[HSE06 on r²SCAN+rVV10 geometries] polar orthorhombic HfO2 (space group Pca2_1) with 6.25% of the cations replaced by Al and 6.25% by Ta, zero pressure, single Hf28Al2Ta2O64 SQS realization, uniform (no nucleation or domain walls) switching through the tetragonal phase (remark: not checked against measurements; the tetragonal structure is distorted): energy barrier for polarization reversal = 43.2 meV per formula unit
[LAK on r²SCAN geometries] amorphous In-Ga-Zn-O (In:Ga:Zn = 1:1:2), Zn atom (neighbours O at 1.81, 1.89 and 1.91 Å; nearest metal In at 2.99 Å; 3.75 Å from the defect) at an O vacancy holding one H (charge 0; as H on metal; the missing O was bonded to 3 In and 1 Zn; nearest metals Zn at 1.9 Å, In at 2.2 Å, In at 2.8 Å, In at 3.4 Å and Zn at 3.8 Å) (remark: not checked against measurements; a learned potential made the glass; the isotropic part lacks core polarization; this form is never the stable one in HSE06): isotropic part of the ⁶⁷Zn hyperfine interaction = -25.5 MHz, ⁶⁷Zn hyperfine principal value (smallest in magnitude) = -21.3 MHz, principal ⁶⁷Zn HFCC (middle in magnitude) = -25.6 MHz, largest-magnitude ⁶⁷Zn A-tensor principal component = -29.6 MHz
[ωB97M-V//ωB97X-D3(BJ)] loss of Br⁺ from gas-phase InBr3(CO)⁺ leaving neutral InBr2(CO) (remark: not checked against measurements): dissociation energy at 0 K = 5.07 eV
[DD-RSH-CAM] beta-Ga2O3 [C2/m], Rh on Ga's site, on the 4i site with 6 O neighbours at a mean 2.00 Å: nearest-neighbor Rh-O distance (charge state +2) = 1.89 Å, magnitude of the Rh displacement from its lattice site for defect charge +2 = 0.06 Å, nearest-neighbor Rh-O distance (charge state +1) = 1.92 Å, magnitude of the Rh displacement from its lattice site for defect charge +1 = 0.06 Å, nearest-neighbor Rh-O distance (charge state 0) = 2.01 Å, magnitude of the Rh displacement from its lattice site for defect charge 0 = 0.09 Å
[r²SCAN on HSE06 geometries] ordered Hf0.5Zr0.5O2 [Pc], C incorporated on the O sublattice (CO), polar orthorhombic phase, Hf and Zr in alternate (001) planes, charge -1, spin 1/2, on the O site with 2 Hf and 2 Zr at a mean 2.19 Å, about C1 symmetry, nucleus: Zr with 6 O at 2.04 to 2.32 Å and 1 C at 2.19 Å, 2.19 Å from the atom with the most spin (remark: this charge is never the stable one): ⁹¹Zr nuclear quadrupole coupling constant (NQCC) = -18.9 MHz, Voronoi atomic spin population ρ = 0.070 electrons
[scalar-relativistic r²SCAN] an isolated pair of neutral Hf and Pt atoms, lowest electronic state found: energy of the HOMO with the atoms 1.6 Å apart = -3.85 eV, energy of the HOMO with the atoms 1.8 Å apart = -4.01 eV, energy of the HOMO with the atoms 2 Å apart = -4.21 eV
[optB88-vdW//rev-vdW-DF2] zirconium disilicide [Cmcm], (1 1 0)-oriented surface, outer planes as cut: Si/Si/Zr/Zr at depths of 0.0/0.7/1.2/2.0 Å, axes: 3.7 × 14.8 × 3.7 Å (remark: not checked against measurements): work function = 5.00 eV [experimental value: ZrSi2 (Cmcm): work function 3.95 eV]
[LDA] ferroelectric orthorhombic (Pca2_1) HfO2 with 1.56% uncompensated oxygen vacancies (per O site), (001) film at +2% biaxial strain, Hf32O63 cell, uniform polarization reversal through the tetragonal structure (remark: not checked against measurements; the tetragonal structure is no minimum here, so the path may pass by others): relative energy of the reversed state (initial state = 0, dopants not redistributed) = 0.1 meV per formula unit, half the switched polarization along c = 51.9 μC/cm²
[ωB97M-V//PBE0-D3(BJ)] gaseous InF2: ground-state spin multiplicity, M = 2S + 1 = 2
[r²SCAN+rVV10] rearranged OH-terminated amorphous InGaZnO4 with 6.9 OH/nm² replaced by Br, removal of one surface atom as GaBr3(g), simulation cell with a 1.16 nm² cross-section parallel to the surface (remark: not checked against measurements; a rebuilt layer, which a real surface needn't reach; an upper bound; one patch of a glass that a learned potential made): removal energy at the easiest site found, with any ligands taken from the surface = 3.86 eV
[ωB97X-D3(BJ)] the transition state of the gas-phase reaction Hf(CH3)2Cp2 + cyclo[OSiH2OSiH2OSiH2OSiH2] → Hf(OSiH2OSiH2OSiH2OSiH2CH3)(CH3)Cp2, singlet path; second reactant: a molecular model of a siloxane ring of four Si; surface modeled: silica: incipient Si–C bond distance = 2.31 Å, Mayer bond order of the forming Si-C bond = 0.49
[HSE06 (partly with r²SCAN force constants) + T-matrix and Boltzmann transport] aluminium nitride, Ni incorporated on the Al sublattice (NiAl), charge state 0, 3 unpaired spins, defect concentration 1e20 cm⁻³, isotropic average (remark: the same calculation in r2SCAN missed its lab check; leaves out scattering by the defect's spin or reorientation): reduction in lattice thermal conductivity at 300 K = 45 %, added lattice thermal resistivity Δ(1/κL) at 300 K = 2.4 m K/kW